[RPBE//r2SCAN+rVV10] amorphous SiO2 presenting 1.4 free OH per nm², ligand transfer O* + NbF5 → O-NbF4* + F*, which hands F to a top Si atom (originally bonded to 4 O), 1.45 nm^2 surface supercell (remark: not checked against measurements; one patch of a glass that a learned potential made; the site is in a strained three-membered ring; the surface is metastable, as it has a lower form): adsorption energy before reaction (negative if bound) = 0.41 eV, reaction energy (from the separated reactants to the product) = -0.04 eV, reaction energy (from the separated reactants to the product, at the best site found) = -1.14 eV
[ωB97M-V//r2SCAN+rVV10] Si(100)-(2×1) slab fully H-capped at the dimers, one H per dimer atom, etch step (*Si)2(*SiH)GeF + HF(g) → (*Si)2GeF2 + *SiH2 (HF breaking the Ge-Si dimer bond; Ge in place of the reacting Si atom), 1.18 nm^2 surface supercell (remark: not checked against measurements): adsorption energy before reaction (negative if bound) = -0.46 eV, reaction energy (from the separated reactants to the product) = -0.75 eV
[rev-vdW-DF2//r2SCAN+rVV10] Si0.5Ge0.5(100)-(2×1) surface, each dimer atom capped by one H, etch step (*Si)GeF3 + HF(g) → *SiH + GeF4(g) (HF breaking the last Ge-Si back bond; once the site has reacted with 2 HF), bonded neighbors of one Ge in the initial state: F (1.72 Å), F (1.74 Å), F (1.74 Å), Si (2.39 Å), lateral cell area 1.22 nm² (remark: not checked against measurements; one random arrangement of the alloy): adsorption energy before reaction (negative if bound) = -0.36 eV, reaction energy (from the separated reactants to the separated products) = 0.36 eV, reaction energy (from the separated reactants to the adsorbed products, before desorption) = 0.09 eV, desorption energy of the gaseous product = 0.27 eV
[r2SCAN+rVV10] H-covered Ge(110), reaction SiCl4(g) + H* → SiCl3* + HCl(g) (exchange with a surface group; the two bonds swap partners) at a surface Ge atom, periodic surface cell, 1.36 nm² (remark: not checked against measurements): adsorption energy before reaction (negative if bound) = -0.29 eV, reaction energy (from the separated reactants to the separated products) = 0.57 eV